DFT results

When N on O's site in beta-Ga2O3 in C2/m (charge +1, on the O site with 3 Ga at 1.84 to 1.94 Å) is calculated with DFT (r2SCAN), the 4-atom average of the O net atomic charge (Bader) at 3.1 Å from the defect center is -1.29 e, the Bader charge of one Ga atom 3.1 Å from the defect center is 1.98 e and the 2-atom average of the O net atomic charge (Bader) at 4.5 Å from the defect center is -1.29 e.